DFT results

compound  symmetry  case  method  remark  result
Ta₂Ni₃  P4/nmm  -  HSE06 hybrid DFT  -  electronic DOS in a window of about ±0.2 eV centered on the Fermi energy 0.327 states/eV per atom
TaCuAl₆  P4/mmm  substitutional Mn impurity at the Cu site, substituted fraction x = 1/4  MACE-MPA-0 (machine-learned potential)  -  substitution energy E_sub -1.21 eV
double perovskite cesium sodium lanthanum chloride  -  substitutional Te impurity at the Cl site, substituted fraction x = 1/18  r2SCAN meta-GGA  -  net spin magnetisation per cell 1 μB; maximum site-projected spin moment 0.467 μB
VSe  Cmcm  Co substituting for V, 1 in 16  r2SCAN meta-GGA  -  substitution energy E_sub 1.65 eV
Cs₂CuMnI₃Cl₃  Fmm2  -  M06-SX  doubtful: it includes the strain energy of another functional's geometry  energy of mixing ΔE_mix (reference states: Cs₂CuMnCl₆ and Cs₂CuMnI₆, both in space group I4/mmm) 6.214 meV per atom
SrCd6Zn2Ag2  Amm2  -  vdW-DF-C09  doubtful  energy of mixing ΔE_mix (reference states: SrCd₆Zn₄ and SrCd₆Ag₄, both in space group P6̄m2) 0.639 meV per atom
Mg₂Zn₂S₃Se  R3m  substitutional Cu impurity at the Zn site (next to 4 S), substituted fraction x = 1/8  DFT (PBEsol)  doubtful: the moment doesn't fit the electron count, so bands are partly filled on this k-mesh  calculated largest gap near EF 1.775 eV; calculated energy of the lowest unoccupied state relative to the highest occupied state 0.000 eV
Ru6RhAl7  P4/mmm  Ni substituting for Ru (site 3 of 3), 16.7% Ni  HSE06 hybrid DFT  -  electronic DOS in a window of about ±0.4 eV centered on the Fermi energy 0.439 states/eV per atom